DFT results

AM05 predicts that the Fe-Al-Pb compound Fe3Al2Pb in P-6m2, no. 187 has a net magnetization of 0.93 μB/atom.
SCAN+rVV10 predicts that GaAlS3 (gallium aluminum sulfide) in Cmc2_1, no. 36 has a hole effective mass mh* harmonically averaged over directions of 1.058 m_e.